Computed values

| Crystal | Space group | System | Functional | Remark | Result |
|---|---|---|---|---|---|
| luzonite (Cu3AsS4) | - | bromine incorporated on the sulfur sublattice, 1 of 16 replaced | r2SCAN | - | cell parameter a 5.260 Å; lattice constant c 10.71 Å; average distance from the dopant site to its 4 nearest neighbors 2.624 Å; relative change in mean atomic volume 2.144 % |
| TiRuSi (titanium ruthenium silicide) | Pnma | neutral vacancy on the titanium sublattice, cell size N_atoms = 24 | rMS-RPBEl | doubtful: the average over energy may be far from the value at the Fermi level itself, and can even change the other way | DOS within ~0.4 eV of EF 0.586 states/eV per atom |
| LiAg3Cl4 (lithium silver chloride) | I-42m | - | r2SCAN | - | volume per atom 25 A^3/atom |
| (311) L12 Pt3Al surface | - | 5.8-Å-thick slab | PBEsol | doubtful: the cells may differ in a second way, such as a distortion that only some of them made, so their differences needn't come from the stated change | vacuum work function 5.2 eV |
| Ni-Cu-Al compound Ni2CuAl | R-3m | silicon incorporated on the aluminum sublattice, doped with 25% silicon | PBEsol | - | DOS within ~0.4 eV of EF 1.024 states/eV per atom |
| YScZnIn | F-43m | neutral In vacancy, 32-atom cell, from the pure elements | PBEsol | - | formation energy 1.9 eV |
| HfSn3O8 | Cm | Sb substituting for Sn (site 1 of 3), 1 in 9 | HSE06 | - | calculated largest gap near EF 3.535 eV; calculated occupied-unoccupied gap 0.000 eV |
| Na3InCl6 | R3 | Hg substituting for Na (site 3 of 3), 1 in 9 | r2SCAN | - | total spin moment ms of the cell 1 μB; max. atomic spin moment ms 0.435 μB |
| V-Al compound V5Al3 | I4/mmm | (100)-oriented surface, 3.7-Å-thick slab | HISS | - | vacuum work function 4.2 eV |
| ordered Mg0.4Zn0.6Se0.4Te0.6 | R3m | - | PBEsol | - | calculated lowest direct bandgap 0.664 eV |
| Ti2AgAuZn4 | P4/mmm | - | PBEsol | - | calculated electronic band gap 0.0 eV |
| Ta-Au-Ag compound TaAuAg | P4/nmm | (110)-oriented surface, 8.1-Å-thick slab | HSE06 | - | calculated electronic band gap 0.0 eV |